Task: estimate the RPBE on rescaled rev-vdW-DF2 geometries result for the Si-terminated NiSi2(111) slab with C substituted at one Si site 4.6 Å below the surface (carbon relaxes away from the ideal site) (remark: the same calculation in rev-vdW-DF2 missed its lab check on pure metals; a whole plane shifted sideways, so it may depend on the slab's size).
Answer: ΔE for host + CH4(g) → host with C in place of one Si + 2 H2(g) + Si(s) 5.18 eV

Q: What does rev-vdW-DF2 give for the Al-terminated Al3Ta(110) slab with O substituted at one Al site 5.3 Å below the surface (oxygen relaxes away from the ideal site) (remark: this method missed its lab check on pure metals)?
A: The ΔE for host + H2O(g) → host with O replacing one Al + H2(g) + Al(s) is 2.15 eV.

Task: estimate the BEEF-vdW on rescaled rev-vdW-DF2 geometries result for As in place of one Si atom 2.7 Å below the Si-terminated IrSi(011) surface (axes b < a < c) (remark: the same calculation in rev-vdW-DF2 missed its lab check on pure metals).
Answer: energy change on replacing one silicon atom with arsenic drawn from gaseous AsH3 less 3/2 H2, the removed atom going to solid silicon 0.53 eV

Q: What does r²SCAN+rVV10 on rescaled rev-vdW-DF2 geometries give for O in place of one Mo atom 4.6 Å below the Si-terminated hexagonal MoSi2(10-11) surface (O relaxes off the site) (remark: the same calculation in rev-vdW-DF2 missed its lab check on pure metals)?
A: The ΔE for host + H2O(g) → host with O replacing one Mo + H2(g) + Mo(s) is 3.35 eV.

Task: estimate the r2SCAN result for Ru on Ti's site in amorphous Ti38B25N37 (mean over sites) (remark: not checked against measurements; a learned potential made the glass).
Answer: substitutional defect formation energy (bulk Ru and bulk Ti reservoirs) 2.66 eV

Q: What does r²SCAN+rVV10 on rescaled rev-vdW-DF2 geometries give for a single C_Ru defect on a site 0.8 Å under the stepped (10-15) surface of Ru (carbon relaxes away from the ideal site) (remark: the same calculation in rev-vdW-DF2 missed its lab check on pure metals)?
A: The ΔE for host + CH4(g) → host with C in place of one Ru + 2 H2(g) + Ru(s) is 3.45 eV and the segregation energy relative to the equivalent site 3.9 Å below the surface (negative if this site is favored) is -1.05 eV.

Q: What does BEEF-vdW on rescaled rev-vdW-DF2 geometries give for Pd in place of one Si atom 0.6 Å below the Si-terminated C54-TiSi2(111) surface (axes a < b < c) (remark: the same calculation in rev-vdW-DF2 missed its lab check on pure metals; the clean surface is partly reconstructed; metastable, as a structure with a displaced host atom lies lower)?
A: The substitution energy of Pd for Si relative to bulk Pd and bulk Si is 0.36 eV and the segregation energy relative to the equivalent site 4.4 Å below the surface (negative if this site is favored) is -0.47 eV.

Task: estimate the r²SCAN+rVV10 on rescaled rev-vdW-DF2 geometries result for substitutional Ni at the Pt site 4.0 Å below the Si-terminated PtSi(011) surface (axes chosen so that b < a < c) (remark: the same calculation in rev-vdW-DF2 missed its lab check on pure metals).
Answer: substitution energy E_sub (Ni from FM bulk Ni, Pt to bulk Pt) 0.42 eV

Q: What does rev-vdW-DF2 give for Ag in place of one Al atom in the top plane of the Al/Ni-terminated NiAl(110) surface (remark: this method missed its lab check on pure metals)?
A: The substitution energy of Ag for Al relative to bulk Ag and bulk Al is 1.29 eV and the segregation energy relative to the equivalent site 4.2 Å below the surface (negative if this site is favored) is -0.35 eV.

Q: What does RPBE on rescaled rev-vdW-DF2 geometries give for the Si-terminated NbSi2(10-12) slab with Mg substituted at one Si site 1.9 Å below the surface (remark: the same calculation in rev-vdW-DF2 missed its lab check on pure metals)?
A: The substitution energy of Mg for Si relative to bulk Mg and bulk Si is 2.01 eV and the segregation energy relative to the equivalent site 4.1 Å below the surface (negative if this site is favored) is 0.39 eV.

Q: What does r²SCAN+rVV10 on rescaled rev-vdW-DF2 geometries give for the Ta_Al point defect in the uppermost plane of the Al-terminated (110) facet of γ-TiAl (indexing convention: 4 atoms per unit cell) (remark: the same calculation in rev-vdW-DF2 missed its lab check on pure metals; the slab may have a lower magnetic state)?
A: The substitution energy of Ta for Al relative to bulk Ta and bulk Al is 1.91 eV and the segregation energy relative to the equivalent site 5.5 Å below the surface (negative if this site is favored) is 0.69 eV.

Task: estimate the rev-vdW-DF2 result for S in place of one Ni atom 3.4 Å below the ferromagnetic Ni(100) surface (remark: this method missed its lab check on pure metals).
Answer: reaction energy for replacing one Ni with S, consuming H2S(g) and forming H2(g) and ferromagnetic Ni(s) 0.25 eV and segregation energy relative to the equivalent site 5.2 Å below the surface (negative if this site is favored) 0.01 eV

Q: What does BEEF-vdW on rescaled rev-vdW-DF2 geometries give for Hf_Rh in the outermost atomic layer of Rh(100) (remark: the same calculation in rev-vdW-DF2 missed its lab check on pure metals)?
A: The substitution energy of Hf for Rh relative to bulk Hf and bulk Rh is -2.35 eV and the segregation energy relative to the equivalent site 3.7 Å below the surface (negative if this site is favored) is -0.01 eV.

Task: estimate the BEEF-vdW on rescaled rev-vdW-DF2 geometries result for substitutional Ta at a site 2.3 Å below the Pt(111) surface (remark: the same calculation in rev-vdW-DF2 missed its lab check on pure metals).
Answer: substitution energy of Ta for Pt relative to bulk Ta and bulk Pt -3.79 eV and segregation energy relative to the equivalent site 4.6 Å below the surface (negative if this site is favored) -0.27 eV

Q: What does BEEF-vdW on rescaled rev-vdW-DF2 geometries give for Al/Ru-terminated RuAl(110) with one Ru atom in the outermost plane replaced by N (nitrogen relaxes away from the ideal site) (remark: the same calculation in rev-vdW-DF2 missed its lab check on pure metals)?
A: The energy change on replacing one ruthenium atom with nitrogen drawn from gaseous NH3 less 3/2 H2, the removed atom going to solid ruthenium is 1.30 eV and the segregation energy relative to the equivalent site 4.2 Å below the surface (negative if this site is favored) is -1.75 eV.

Task: estimate the BEEF-vdW on rescaled rev-vdW-DF2 geometries result for Ti in place of one Cu atom 1.8 Å below the Cu(100) surface (remark: the same calculation in rev-vdW-DF2 missed its lab check on pure metals).
Answer: substitution energy of Ti for Cu relative to bulk Ti and bulk Cu 0.09 eV and segregation energy relative to the equivalent site 5.4 Å below the surface (negative if this site is favored) -0.07 eV

Task: estimate the r²SCAN+rVV10 on rescaled rev-vdW-DF2 geometries result for Hf in place of one Si atom 0.4 Å below the Si-terminated TaSi2(10-12) surface (remark: the same calculation in rev-vdW-DF2 missed its lab check on pure metals).
Answer: substitution energy of Hf for Si relative to bulk Hf and bulk Si 0.89 eV and segregation energy relative to the equivalent site 4.2 Å below the surface (negative if this site is favored) -0.71 eV

Q: What does rev-vdW-DF2 give for the Hf_Co defect 0.1 Å beneath the Co/Si-terminated (100) surface of CoSi (remark: this method missed its lab check on pure metals; the clean slab may be magnetic)?
A: The E_sub (Hf from Hf(s), Co to FM Co(s)) is 0.71 eV.

Task: estimate the BEEF-vdW on rescaled rev-vdW-DF2 geometries result for S replacing one Rh atom at a depth of 3.3 Å in Si-terminated RhSi(011) (MnP structure) (axes chosen so that b < a < c) (remark: the same calculation in rev-vdW-DF2 missed its lab check on pure metals).
Answer: ΔE for host + H2S(g) → host with S replacing one Rh + H2(g) + Rh(s) 2.90 eV

Task: estimate the BEEF-vdW on rescaled rev-vdW-DF2 geometries result for one gallium atom replacing silicon 2.1 Å into CsCl-type RuSi from the (110) facet terminated by ruthenium and silicon (remark: the same calculation in rev-vdW-DF2 missed its lab check on pure metals).
Answer: energy change on replacing one silicon atom with gallium drawn from gaseous GaH3 less 3/2 H2, the removed atom going to solid silicon -0.71 eV and segregation energy relative to the equivalent site 4.2 Å below the surface (negative if this site is favored) 0.15 eV

Task: estimate the RPBE on rescaled rev-vdW-DF2 geometries result for Si in place of one Co atom in the top plane of the ferromagnetic Co(0001) surface (remark: the same calculation in rev-vdW-DF2 missed its lab check on pure metals).
Answer: E_sub (Si from Si(s), Co to FM Co(s)) -1.29 eV and segregation energy relative to the equivalent site 4.0 Å below the surface (negative if this site is favored) -0.45 eV

Q: What does PBEsol on r²SCAN geometries give for Y on Ti's site in amorphous TiN (mean over sites) (remark: not checked against measurements; a learned potential made the glass)?
A: The substitutional defect formation energy (bulk Y and bulk Ti reservoirs) is 0.51 eV.

Q: What does rev-vdW-DF2 give for Ti_W in the outermost atomic layer of W(100) (remark: this method missed its lab check on pure metals)?
A: The substitution energy of Ti for W relative to bulk Ti and bulk W is -1.37 eV and the segregation energy relative to the equivalent site 4.6 Å below the surface (negative if this site is favored) is -0.90 eV.

Task: estimate the rev-vdW-DF2 result for substitutional As at a site 0.7 Å below the Mo(111) surface (remark: this method missed its lab check on pure metals).
Answer: energy change on replacing one molybdenum atom with arsenic drawn from gaseous AsH3 less 3/2 H2, the removed atom going to solid molybdenum -1.87 eV and segregation energy relative to the equivalent site 5.2 Å below the surface (negative if this site is favored) -1.71 eV

Q: What does BEEF-vdW on rescaled rev-vdW-DF2 geometries give for the P_Al defect 2.1 Å beneath the Al/Co-terminated (110) surface of CoAl (remark: the same calculation in rev-vdW-DF2 missed its lab check on pure metals)?
A: The energy change on replacing one aluminum atom with phosphorus drawn from gaseous PH3 less 3/2 H2, the removed atom going to solid aluminum is -0.05 eV and the segregation energy relative to the equivalent site 4.1 Å below the surface (negative if this site is favored) is -0.49 eV.

Task: estimate the rev-vdW-DF2 result for substitutional Ge at a site 1.8 Å below the Ir(100) surface (remark: this method missed its lab check on pure metals; the real surface reconstructs, unlike this one; metastable, as the impurity lies over 1 eV lower away from the site).
Answer: substitution energy of Ge for Ir relative to bulk Ge and bulk Ir 0.48 eV and segregation energy relative to the equivalent site 3.8 Å below the surface (negative if this site is favored) -0.12 eV

Q: What does r²SCAN+rVV10 on rescaled rev-vdW-DF2 geometries give for the Pd_Ni defect 1.7 Å beneath the Ni/Si-terminated (111) surface of NiSi (axes chosen so that b < a < c) (remark: the same calculation in rev-vdW-DF2 missed its lab check on pure metals)?
A: The E_sub (Pd from Pd(s), Ni to FM Ni(s)) is 0.18 eV and the segregation energy relative to the equivalent site 4.0 Å below the surface (negative if this site is favored) is -0.09 eV.

Q: What does r²SCAN+rVV10 on rescaled rev-vdW-DF2 geometries give for Mo_Ti in the outermost atomic layer of Ti(0001) (remark: the same calculation in rev-vdW-DF2 missed its lab check on pure metals; magnetic, but relaxed without spin)?
A: The substitution energy of Mo for Ti relative to bulk Mo and bulk Ti is 0.18 eV.

Q: What does RPBE on rescaled rev-vdW-DF2 geometries give for Sn_Pd in the outermost atomic layer of Pd(111) (remark: the same calculation in rev-vdW-DF2 missed its lab check on pure metals)?
A: The formation energy of substitutional Sn on the Pd site (relative to bulk solid α-Sn and Pd) is -2.42 eV and the segregation energy relative to the equivalent site 4.5 Å below the surface (negative if this site is favored) is -0.27 eV.

Task: estimate the PBEsol on r²SCAN geometries result for Mo_Ta substitutional defect in amorphous Ru50Ta50 (unweighted average over sites) (remark: not checked against measurements; a learned potential made the glass; only 2 sites gave a value).
Answer: substitutional defect formation energy (bulk Mo and bulk Ta reservoirs) 0.51 eV

Task: estimate the rev-vdW-DF2 result for P substituting for one Ti atom at a depth of 5.1 Å in Si/Ti-terminated Ti5Si3(0001) (phosphorus relaxes away from the ideal site) (remark: this method missed its lab check on pure metals).
Answer: energy change on replacing one titanium atom with phosphorus drawn from gaseous PH3 less 3/2 H2, the removed atom going to solid titanium 0.78 eV

Q: What does r²SCAN+rVV10 on rescaled rev-vdW-DF2 geometries give for substitutional Al at the Zr site 1.1 Å below the Si-terminated ZrSi2(021) surface (axes c < a < b) (remark: the same calculation in rev-vdW-DF2 missed its lab check on pure metals)?
A: The substitution energy of Al for Zr relative to bulk Al and bulk Zr is 2.96 eV.